Compound; Symmetry; System; Theory; Remark; Result
rutile germanium oxide; -; substitutional nitrogen on the oxygen site next to substitutional aluminum on the germanium site, charge +4, C1 symmetry, local vibrational mode: the 2nd highest of 4 found about its light atoms, an asymmetric O-N-O stretch; r²SCAN; "its lab check passed, but had no case like this; the defect has a further local mode, which wasn't calculated; further local modes may be missing"; "isotopic shift in harmonic frequency on replacing the defect's ¹⁴N with ¹⁵N -25.1 cm^-1; ¹⁶O → ¹⁸O isotope shift of the harmonic frequency for an O atom 1.27 Å from the defect N atom -15.8 cm^-1"
clean monoclinic HfO2(001) surface; -; "surface O atom (bonded to 2 Hf, and to Si of the adsorbate; 0.5 Å below the adsorbate-free surface's top heavy atom) beside intact adsorbed Si(OEt)4, θ = 0.95 nm⁻²"; HSE06 ΔSCF on r²SCAN+rVV10 geometries; "its lab check passed, but had no case like this; the surface is metastable, as it has a lower form; partly dissociated, with a bond stretched by over 18%; at best metastable, as a reacted form is lower"; "O 1s binding energy (referenced to the vacuum level of the adsorbate-free surface, calibrated to one measured line) 536.37 eV; O 1s binding energy shift relative to the substrate peak 0.33 eV"
the reaction SiH2Cl2* → SiHCl2* + H* on Si-terminated NiSi2(111) precovered with 5.2 CH2CHCH2 per nm²; -; 1.15 nm² cell; optB88-vdW//rev-vdW-DF2; "not checked against measurements; the surface itself rearranges; the layer has a lower arrangement that the search missed; the search may have missed a lower arrangement of the layer"; ΔE_rxn (species adsorbed separately) 0.01 eV
gaseous PBr2; -; name: phosphorus dibromide; G0W0@ωB97X-D3(BJ)//ωB97X-D3(BJ); not checked against measurements; "binding energy of occupied level 1, counted from the highest, with levels of like energy grouped 8.8 eV; binding energy of occupied level 2, counted from the highest, with levels of like energy grouped 10.7 eV; binding energy of occupied level 3, counted from the highest, with levels of like energy grouped 10.9 eV; binding energy of occupied level 4, counted from the highest, with levels of like energy grouped 11.5 eV; binding energy of occupied level 5, counted from the highest, with levels of like energy grouped 12.1 eV; binding energy of occupied level 6, counted from the highest, with levels of like energy grouped 12.9 eV"
dissociation of adsorbed TaF5 into TaF4* and F* on Si-terminated TaSi2(10-12) bearing 3.9 N(CH3)2 per nm²; -; in-plane cell area 1.53 nm²; harmonic transition-state theory on rev-vdW-DF2; "this method missed its lab check on clean surfaces' barriers; the layer rearranges into a higher form than its reference, and a lower one may exist; may be too fast, as any rise to the separated fragments isn't counted"; "log10(k_f/s⁻¹) at 200 °C -1.4; log10(k_f/s⁻¹) at 300 °C 0.6; log10(k_f/s⁻¹) at 400 °C 2.1; log10(reaction probability per collision from the gas) at 300 °C, site blocking by the layer ignored -12.9"
H elimination from adsorbed Ir(hfac)(CO)2, Ir(hfac)(CO)2* → Ir(CF3C(O)CC(CF3)O)(CO)2* + H*, on Ir(211) at a NH precoverage of 7.7 nm⁻²; -; 1.82 nm² cell, hfac: hexafluoroacetylacetonate; optB88-vdW//rev-vdW-DF2; "the same calculation in rev-vdW-DF2 missed its lab check on clean surfaces' barriers; an adsorbed state may be short-lived; it may split as it lands; the barrier may be far too high, as the path may not begin at the reactant's lowest pose"; activation barrier relative to the adsorbed reactant 1.66 eV
tetragonal perovskite barium titanium oxide; -; substitutional gadolinium on the barium site; DD-RSH-CAM; "the perfect host is probably unstable at 0 K; a further charge may be stable; this method missed its lab check"; "max. stable charge state q 1 e; lower end of the stable charge-state range 0.00 e"
the reaction Rh(cyclo[CCHCHCHCH])* → Rh* + cyclo[CCHCHCHCH]* on Rh(100); -; -; rev-vdW-DF2; "this method puts whole depositions too far uphill; an adsorbate's ring lies on the surface, and has nearly left its metal"; ΔE_rxn (species adsorbed separately) 0.50 eV
amorphous In-Ga-Zn oxide (In:Ga:Zn = 2:3:1); -; "O atom (bonded to 1 In, 1 Ga and 1 Zn; 3.82 Å from the defect) at an O vacancy (charge 0; the missing O was bonded to 1 In and 2 Ga; nearest metals In at 1.6 Å, Ga at 1.8 Å, Ga at 2.1 Å, In at 2.9 Å and In at 3.6 Å)"; r²SCAN; "not checked against measurements; a learned potential made the glass; with the core hole its sign may differ"; "O 1s binding energy shift without final-state effects, relative to the O average in the defect-free film -0.21 eV; O 1s binding energy shift without final-state effects, relative to the same atom in the absence of the defect -0.21 eV"
amorphous mixed oxide of indium, gallium and zinc in the atomic proportions 3:2:1; -; O atom (bonded to 3 In and 1 Zn at 2.04 to 2.22 Å), melt-quench model no. 7, without defects; LAK on r²SCAN geometries; "such values missed their lab check; a learned potential made the glass"; ¹⁷O quadrupole coupling C_Q (eQV_zz/h) 3.30 MHz
MgZnSe2; P-4m2, #115; substitutional phosphorus on the selenium site, ordered alloy; DD-RSH-CAM; this method missed its lab check on levels; "ZPL energy for electron capture by the 0 charge state 2.32 eV; d_FC (electron capture, initial charge state 0) 0.58 eV; mean phonon energy ħω for electron capture at q = 0 33 meV; lower bound on the electron–phonon coupling strength (Huang–Rhys S) for electron capture at defect charge 0 17.3; classical CC-diagram barrier to nonradiative electron trapping by a defect of charge 0 1.32 eV; emission peak energy for radiative electron capture in charge state 0 1.74 eV"
chlorine incorporated in place of oxygen in an amorphous InGaZnO4 network quenched at 270 kelvin per picosecond; -; site: O, original bond lengths: O–Zn 1.87 and 1.98 Å, O–In 2.08 and 2.22 Å; HISS; "a learned potential made the glass; not checked against measurements; one site in one model; includes a lasting rearrangement of the glass"; Fermi level, counted upwards from the conduction band minimum, at which the ion takes two electrons and parts into a neutral O vacancy and a distant ion (charge +1) 0.21 eV